Simulation summary

## isolated F⁰–Te⁰ atom pair, lowest electronic state found, unrestricted calculation
scalar-relativistic r2SCAN results
⟨S²⟩ at 1.8 Å: 0.76